Computed values

HSE12s run on Y6ZnSe5 [C2/m, no. 12] finished: electronic DOS in a window of about ±0.4 eV centered on the Fermi energy = 0.304 states/eV per atom
DFT (PBEsol) run on Sc3PdO [I4/mcm] finished: lowest optical phonon frequency at Γ (imaginary shown as negative) = -50.50 cm-1
DFT (r2SCAN) run on MgCd3Hf4Bi4 [Amm2, no. 38] (remark: doubtful: the k-mesh, or the interpolation on it, may be too coarse) finished: lattice constant a = 6.304 Å, unit-cell edge length b = 6.330 Å
DFT (LDA) run on NbMo2Se4Te2, W substituting for Mo (next to 6 Se) in a sheet, 1 in 6 (remark: doubtful: the cells may differ in a second way, such as a distortion that only some of them made, so their differences needn't come from the stated change) finished: electronic DOS in a window of about ±0.4 eV centered on the Fermi energy = 0.568 states/eV per atom
LAK run on KTlO2(11-20) [R-3m, no. 166], 3.4 Å film finished: ionization potential (IP) = 4.70 eV
DFT (PBEsol) run on ScZr3Ru4(10-10) [R-3m, no. 166], 5.3 Å film finished: surface energy σ = 2.48 J/m²
HSE06+D3(BJ) run on In2Sb4Se4Te5 [Cm], sheet, 2 layers finished: ionization potential (IP) = 5.41 eV
r²SCAN+D3(BJ) run on Ga2SeS [Pm], sheet, 2 layers finished: ionization potential (IP) = 5.91 eV
DFT (r2SCAN) run on Hf4AlC2Te(11-20) [P-6m2, no. 187], 5.0 Å film finished: electronic DOS in a window of about ±0.2 eV centered on the Fermi energy = 0.611 states/eV per atom
DFT (LDA) run on Rh2Pt [I4/mmm], neutral Rh vacancy, 27-atom cell, Pt-rich (remark: doubtful: it includes the strain energy of another functional's geometry) finished: formation enthalpy = 2.28 eV
DFT (r2SCAN) run on Cu2GeS2Te [Imm2, no. 44] finished: hole eff. mass (directional harmonic avg.) = 0.240 m_e
optB88-vdW run on CaWO4 [I41/a], Y substituting for Ca, 25% Y finished: total magnetization of the cell = 1 μB, largest on-site spin moment = 0.282 μB
DFT (r2SCAN) run on AuCuSn3(010) [P-1, no. 2], 13.8 Å film finished: electronic DOS in a window of about ±0.2 eV centered on the Fermi energy = 0.427 states/eV per atom
HSE12s run on IrCo2Ga(110) [F-43m, no. 216], 4.1 Å film (remark: doubtful) finished: spin polarization near the Fermi level = 14.91 %
hybrid DFT (HSE06) run on Cd5S3Se2 [C2, no. 5] finished: theoretical maximum gap around the Fermi energy = 1.814 eV, theoretical energy gap between occupied and unoccupied states = 1.814 eV
hybrid DFT (HSE06) run on Ag2Te2Se(010) [C2/m, no. 12], 8.2 Å film (remark: doubtful: it includes the strain energy of another functional's geometry) finished: surface energy σ = 0.26 J/m²